Simulation summary

compound & case & functional & remark & elastic constant C44 [GPa] & elastic constant C55 [GPa] & elastic constant C66 [GPa] \\
\hline
polar orthorhombic (Pca21) ZrO2 with Sr on 3.12% of the cation sites and compensating vacancies on 1.56% of the O sites & (001) film at -3% biaxial strain, one quasi-random Zr31SrO63 cell, single domain, axis 1 the long one and 3 along the polarization as counted from fluorite & LDA & not checked against measurements & 87 & 96 & 136 \\
polar o-phase of ZrO$_2$ (Pca2₁) & ε$_{biax}$ = +1%, (101) film, monodomain, axes: 1 long, 3 along P (P = 0 in fluorite) & GGA-PBEsol & not checked against measurements & 78 & 78 & 113 \\
polar orthorhombic (Pca21) Hf0.5Zr0.5O2 with Ge on 6.25% of the cation sites & stress-free, one quasi-random Hf15Zr15Ge2O64 cell, single domain, axis 1 the long one and 3 along the polarization as counted from fluorite & r2SCAN+rVV10 & not checked against measurements & 84 & 69 & 111 \\
HfO$_2$ (Pca2₁) doped with Ti at 6.25% of the cation sublattice & (001) film with ε$_{xx}$ = ε$_{yy}$ = 0% in the film plane, one quasirandom Hf$_{30}$Ti$_2$O$_{64}$ supercell, monodomain, index 1 for the long axis, index 3 for the polarization direction relative to fluorite & GGA-PBEsol & not checked against measurements & 88 & 85 & 130 \\
charge-compensated Y/Ti co-doped polar orthorhombic Hf$_{0.5}$Zr$_{0.5}$O$_2$ (Pca2_1) with Y on 6.25% and Ti on 3.12% of cation sites and vacancies on 1.56% of O sites & fully relaxed, one Zr$_{15}$Hf$_{14}$Y$_2$TiO$_{63}$ special quasirandom structure (SQS), single-domain, x_1 along the long axis and x_3 along P, with P referenced to fluorite & r2SCAN+rVV10 & not checked against measurements & 82 & 80 & 117 \\
Hf$_{0.5}$Zr$_{0.5}$O$_2$ (Pca2₁) doped with Ce at 6.25% of the cation sublattice & (001) film with ε$_{xx}$ = ε$_{yy}$ = +1% in the film plane, one quasirandom Hf$_{15}$Zr$_{15}$Ce$_2$O$_{64}$ supercell, monodomain, index 1 for the long axis, index 3 for the polarization direction relative to fluorite & r2SCAN+rVV10 & not checked against measurements & 87 & 81 & 115 \\
polar orthorhombic HfO$_2$ (space group 29) with cation-site Sm at 18.8% and compensating O vacancies on 4.69% of the O sublattice & fully relaxed, one Hf$_{26}$Sm$_6$O$_{61}$ special quasirandom structure (SQS), single-domain, x_1 along the long axis and x_3 along P, with P referenced to fluorite & r2SCAN+rVV10 & not checked against measurements; the polar phase is strongly distorted & 79 & 67 & 81 \\
polar orthorhombic (Pca21) ZrO2 with Er on 6.25% of the cation sites and compensating vacancies on 1.56% of the O sites & (111) film at 0% biaxial strain, one quasi-random Zr30Er2O63 cell, single domain, axis 1 the long one and 3 along the polarization as counted from fluorite & GGA-PBEsol & not checked against measurements & 76 & 73 & 106 \\
Y-doped polar orthorhombic ZrO$_2$ (Pca2₁) with Y on 6.25% of cation sites, compensating vacancies on 1.56% of O sites, and the dopants filling adjacent cation planes normal to b in turn & cell and ions relaxed to zero stress, Zr$_{30}$Y$_2$O$_{63}$ cell, single-domain state, 1 along the long axis, 3 along P measured from the fluorite phase & r2SCAN+rVV10 & not checked against measurements & 82 & 76 & 112 \\
polar orthorhombic Hf$_{0.5}$Zr$_{0.5}$O$_2$ (space group 29) with cation-site Y at 6.25% and compensating O vacancies on 1.56% of the O sublattice & (111) film with ε$_{xx}$ = ε$_{yy}$ = -3% in the film plane, one quasirandom Hf$_{15}$Zr$_{15}$Y$_2$O$_{63}$ supercell, monodomain, index 1 for the long axis, index 3 for the polarization direction relative to fluorite & r2SCAN+rVV10 & not checked against measurements & 85 & 84 & 124 \\
polar orthorhombic (Pca21) Hf0.5Zr0.5O2 with Sn on 12.5% of the cation sites & stress-free, one quasi-random Hf14Zr14Sn4O64 cell, single domain, axis 1 the long one and 3 along the polarization as counted from fluorite & GGA-PBEsol & not checked against measurements & 84 & 76 & 119 \\
polar orthorhombic (Pca21) HfO2 with Sb on 18.8% of the cation sites and compensating vacancies on 4.69% of the O sites & stress-free, one quasi-random Hf26Sb6O61 cell, single domain, axis 1 the long one and 3 along the polarization as counted from fluorite & r2SCAN+rVV10 & not checked against measurements & 82 & 52 & 100 \\